Within PBE0-D3(BJ)//ωB97X-D3(BJ), the gas-phase abstraction RhCl(PF3)2 + CH3 → Rh(PF3)2 + CH3Cl (remark: the same calculation in ωB97M-V missed its lab check on transition metals' reaction enthalpies) is found to have a reaction enthalpy at 298 K of 2.5 kJ/mol. Within r2SCAN-D4//ωB97X-D3(BJ), the gas-phase reaction Si(CH3)3(N(CH3)2) + SiH(NH2)3 → SiH(CH3)3 + Si(NH2)3(N(CH3)2) (second reactant: a molecular model of a hydride on nitride; surface modeled: silicon nitride) (remark: not checked against measurements) is found to have a reaction enthalpy at 298 K of -15.3 kJ/mol. Within PBE0-D3(BJ)//ωB97X-D3(BJ), the gas-phase protolysis Mo(CH2CHCH2)Cp(CO)2 + HCOOH → Mo(CH2CHCH2)(HCOO)(CO)2 + CpH (remark: the same calculation in ωB97M-V missed its lab check on transition metals' reaction enthalpies) is found to have a reaction enthalpy at 298 K of 113.4 kJ/mol. the gas-phase reaction TiCp2(OtBu)2 → TiCp2(OH)(OtBu) + Me2C=CH2 was studied in PBE0-D3(BJ) (remark: not checked against measurements), where its reaction enthalpy at 298 K equals 65.8 kJ/mol and its reaction entropy at 298 K and 1 bar equals 188 J/(mol K). the gas-phase reaction Ga(NEtMe)3 + H2O → Ga(NEtMe)2(OH) + HNEtMe was studied in ωB97M(2)//PBE0-D3(BJ) (remark: not checked against measurements), where its reaction enthalpy at 298 K equals -28.8 kJ/mol. Within PBE0-D3(BJ)//ωB97X-D3(BJ), the gas-phase oxidative addition Rh(C2H4)2(acac) + H2O → RhH(C2H4)2(acac)(OH) (acac: acetylacetonate) (remark: the same calculation in ωB97M-V missed its lab check on transition metals' reaction enthalpies) is found to have a reaction enthalpy at 298 K of 117.6 kJ/mol. Within ωB97M-V//PBE0-D3(BJ), the gas-phase reaction dmbd → CH3C(CH2)C(CH2)CH2 + H (dmbd: 2,3-dimethylbutadiene) (remark: not checked against measurements) is found to have a reaction enthalpy at 298 K of 377.9 kJ/mol. Within PBE0-D3(BJ)//ωB97X-D3(BJ), the gas-phase ligand exchange Cu(Me-amd) + Si2H6 → CuH + CH3NC(CH3)N(CH3)SiH2SiH3 (Me-amd: N,N'-dimethylacetamidinate) (remark: not checked against measurements) is found to have a reaction enthalpy at 298 K of -13.0 kJ/mol. Within ωB97M-V//PBE0-D3(BJ), the gas-phase reaction As(NHtBu)3 → As(NH2)(NHtBu)2 + Me2C=CH2 (remark: not checked against measurements) is found to have a reaction enthalpy at 298 K of 68.8 kJ/mol, a Gibbs energy of reaction at 298 K and 1 bar of 7 kJ/mol, a Gibbs energy of reaction at 500 K and 1 bar of -37 kJ/mol and a Gibbs energy of reaction at 700 K and 1 bar of -80 kJ/mol. Within ωB97M(2)//PBE0-D3(BJ), the gas-phase reaction LaCp3 + HF → LaCp2F + CpH (remark: not checked against measurements) is found to have a reaction enthalpy at 298 K of -1.3 kJ/mol. Within ωB97M-V//PBE0-D3(BJ), the gas-phase reaction InMe3 + H2O → InMe2(OH) + CH4 (remark: not checked against measurements) is found to have a reaction enthalpy at 298 K of -68.8 kJ/mol, a Gibbs energy of reaction at 298 K and 1 bar of -66 kJ/mol, a Gibbs energy of reaction at 500 K and 1 bar of -65 kJ/mol and a Gibbs energy of reaction at 700 K and 1 bar of -64 kJ/mol. the gas-phase reaction Al(iPr-amd)Cl2 → AlHCl2 + CH3CH(CH3)NC(CH3)NC(CH3)CH3 (iPr-amd: N,N'-diisopropylacetamidinate) was studied in CCSD(T)//PBE0-D3(BJ) (remark: not checked against measurements), where its reaction enthalpy at 298 K equals 309.0 kJ/mol. Within RPBE//PBE0-D3(BJ), the gas-phase reaction Al(C2H5)2(CH3O) → Al(C2H5)(CH3O) + C2H5 (remark: not checked against measurements) is found to have a reaction enthalpy at 298 K of 267.7 kJ/mol. Within PBE0-D3(BJ), the gas-phase reaction Rh(iPr-amd)(C2H4)2 + H2 → RhH(C2H4)2 + HiPr-amd (iPr-amd: N,N'-diisopropylacetamidinato) (remark: not checked against measurements) is found to have a reaction enthalpy at 298 K of 74.5 kJ/mol and a reaction entropy at 298 K and 1 bar of 98 J/(mol K). Within PBE0-D3(BJ)//ωB97X-D3(BJ), the gas-phase reaction Ru(dmbd)(CO)2 + Si(OH)(NH2)3 → RuH(OSi(NH2)3)(dmbd)(CO)2 (second reactant: a molecular model of a silanol on nitride; surface modeled: silicon nitride; dmbd: 2,3-dimethylbutadiene) (remark: not checked against measurements; the new group bends back onto the metal, which a surface may not allow; the path may end in a higher isomer of the product) is found to have a reaction enthalpy at 298 K of -16.9 kJ/mol. the gas-phase reaction Al(CH3CH(CH2)CH3)2(Me-amd) → AlH(CH3CH(CH2)CH3)(Me-amd) + CH3C(CH2)CH3 (Me-amd: N,N'-dimethylacetamidinate) was studied in r2SCAN+rVV10//PBE0-D3(BJ) (remark: not checked against measurements), where its reaction enthalpy at 298 K equals 105.3 kJ/mol. the gas-phase reaction TaHBr4 → TaBr3 + HBr was studied in ωB97M-V//PBE0-D3(BJ) (remark: not checked against measurements; a ground state's spin is unsure), where its reaction enthalpy at 298 K equals 229.5 kJ/mol, its Gibbs energy of reaction at 298 K and 1 bar equals 179 kJ/mol, its Gibbs energy of reaction at 500 K and 1 bar equals 144 kJ/mol and its Gibbs energy of reaction at 700 K and 1 bar equals 110 kJ/mol. the gas-phase reaction Sn(tBu)(NMe2)3 → SnH(tBu)(NMe2)2 + MeN=CH2 was studied in ωB97M(2)//PBE0-D3(BJ) (remark: not checked against measurements), where its reaction enthalpy at 298 K equals 99.5 kJ/mol. Within CCSD(T)//PBE0-D3(BJ), the gas-phase reaction Ir(iPr-amd)(chd) + H2 → IrH(chd) + HiPr-amd (chd: 1,3-cyclohexadiene, iPr-amd: N,N'-diisopropylacetamidinato) (remark: not checked against measurements) is found to have a reaction enthalpy at 298 K of 164.6 kJ/mol. Within r2SCAN-D4//PBE0-D3(BJ), the gas-phase reaction ZnCl(NHEt) → ZnCl(NH2) + C2H4 (remark: not checked against measurements) is found to have a reaction enthalpy at 298 K of 67.1 kJ/mol. the gas-phase reaction CH2F2 → CHF + HF was studied in ωB97M-V//PBE0-D3(BJ) (remark: not checked against measurements), where its reaction enthalpy at 298 K equals 328.3 kJ/mol. the gas-phase reaction HfEt4 + HF → HfEt3F + C2H6 was studied in PBE0-D3(BJ), where its reaction enthalpy at 298 K equals -239.9 kJ/mol and its reaction entropy at 298 K and 1 bar equals 1 J/(mol K). Within PW6B95-D3(BJ)//ωB97X-D3(BJ), the gas-phase ligand exchange HfF4 + Al(C2H5)3 → Hf(C2H5)F3 + Al(C2H5)2F (remark: not checked against measurements) is found to have a reaction enthalpy at 298 K of 9.9 kJ/mol. Within ωB97M(2)//PBE0-D3(BJ), the gas-phase reaction SiH2Cl2 + NH3 → SiHCl2(NH2) + H2 is found to have a reaction enthalpy at 298 K of -58.8 kJ/mol. Within optB88-vdW//PBE0-D3(BJ), the gas-phase reaction CH3C(CH3)C(CH3)CH3 → CH3C(CH3)CCH3 + CH3 (remark: not checked against measurements) is found to have a reaction enthalpy at 298 K of 384.3 kJ/mol. Within ωB97M(2)//PBE0-D3(BJ), the gas-phase reaction MoCl5 + HF → MoFCl4 + HCl (remark: not checked against measurements) is found to have a reaction enthalpy at 298 K of -8.9 kJ/mol. the addition channel of the gas-phase WOCl4 + CH3OH reaction leading to W(CH3O)(OH)Cl4 was studied in PW6B95-D3(BJ)//ωB97X-D3(BJ) (remark: not checked against measurements), where its reaction enthalpy at 298 K equals -37.0 kJ/mol. Within RPBE//PBE0-D3(BJ), the gas-phase reaction WO2F2 → WO2F + F is found to have a reaction enthalpy at 298 K of 573.1 kJ/mol. Within r2SCAN-D4//PBE0-D3(BJ), the gas-phase reaction Ge(NEtMe)2 → Ge(NHMe)(NEtMe) + C2H4 (remark: not checked against measurements) is found to have a reaction enthalpy at 298 K of 73.8 kJ/mol. the gas-phase reaction Ta(O)Et3 → Ta(O)HEt2 + C2H4 was studied in ωB97M-V//PBE0-D3(BJ) (remark: not checked against measurements), where its reaction enthalpy at 298 K equals 124.5 kJ/mol, its Gibbs energy of reaction at 298 K and 1 bar equals 84 kJ/mol, its Gibbs energy of reaction at 500 K and 1 bar equals 54 kJ/mol and its Gibbs energy of reaction at 700 K and 1 bar equals 24 kJ/mol. the gas-phase reaction MoF6 + H2O → MoF5(OH) + HF was studied in CCSD(T)//PBE0-D3(BJ) (remark: not checked against measurements), where its reaction enthalpy at 298 K equals 5.4 kJ/mol. the gas-phase reaction GaCl2(NHEt) → GaCl2(NH2) + C2H4 was studied in r2SCAN-D4//PBE0-D3(BJ) (remark: not checked against measurements), where its reaction enthalpy at 298 K equals 72.8 kJ/mol.